Computed values

SbCH3Cl2 (No. 11) was studied in r2SCAN+D4, where its volume equals 18 Å³ per atom.

Within r2SCAN meta-GGA, Y2URu2 (Pbam) is found to have a density of 9.02 g/cm³, an energy above competing phases of 77 meV/atom, a cohesive energy of 5.66 eV/atom and a states at Fermi level of 1.05 per eV per atom.

BaSiF6 (No. 166) (start: r²SCAN) was studied in G0W0@r2SCAN, where its least direct gap by G0W0 from r2SCAN equals 12.88 eV and its excess of the least direct gap over the band gap by G0W0 from r2SCAN equals 0.00 eV.

Within r2SCAN meta-GGA, Cs2Zn3N2S (Cc) is found to have a volume of 25 Å³ per atom.

Within r2SCAN+U, LiMgFeF6 (No. 7) is found to have a calculated band gap of 3.9 eV.

Heusler ScPd2Sn (Fm-3m) was studied in r2SCAN meta-GGA, where its shear modulus equals 38 GPa and its Young's modulus equals 103 GPa.

Within r2SCAN meta-GGA, Na2CdO2 (P-1) is found to have a calculated band gap of 0.0 eV.

LuCu2ScS4 (No. 6) was studied in r2SCAN meta-GGA, where its net magnetic moment equals 0.0 μB per atom.

Within r2SCAN+rVV10, In2SiF6 (No. 225) is found to have a calculated band gap of 3.9 eV.

Within r2SCAN meta-GGA, ScTaCo6B4 (No. 191) is found to have a net magnetic moment of 0.0 μB per atom.

Within r2SCAN meta-GGA, NiPtHg4 (P4/mmm) is found to have a density of 13.94 g/cm³, an energy above competing phases of 105 meV/atom, a cohesive energy of 2.05 eV/atom and a states at Fermi level of 0.40 per eV per atom.

Within r2SCAN meta-GGA, Fe3Co2Ir3 (No. 166) is found to have a density of 13.71 g/cm³, an energy above competing phases of 59 meV/atom, a cohesive energy of 5.71 eV/atom and a states at Fermi level of 0.58 per eV per atom.